First-principles data

According to r²SCAN, Ga-site-doped InGaZnO4 (R3m, Ge/(Ge + Ga) = 4 at.%, N_Ge = 4.9×10²⁰ cm⁻³) (Ga and Zn segregated into different layers, q = 0 dopants in a periodic supercell, cell fixed at the host r2SCAN lattice, dopant site 3m) (remark: not checked against measurements) has a mean NN distance d_NN of Ge of 1.857 angstrom, a minimum nearest-neighbour distance of Ge of 1.833 angstrom, a length of the longest bond between germanium and its nearest neighbours of 1.905 angstrom, a magnitude of the Ge off-centring from the lattice site of 0.01 angstrom and an average bond length of the replaced host atom before doping of 1.932 angstrom.
At the r²SCAN level, cubic BN (F-43m) doped with Ge on 1.56% of the N sites (1.3×10²¹ cm⁻³) (neutral dopants in a periodic supercell, lattice constants fixed at the undoped r2SCAN values, 3m site symmetry) (remark: not checked against measurements; another form is close in energy, and other methods may prefer it) shows a mean NN distance d_NN of Ge of 1.835 angstrom, a minimum nearest-neighbour distance of Ge of 1.810 angstrom, a length of the longest bond between germanium and its nearest neighbours of 1.908 angstrom, a magnitude of the Ge off-centring from the lattice site of 0.05 angstrom, a magnetic moment per impurity atom of 1 μB and an average bond length of the replaced host atom before doping of 1.563 angstrom.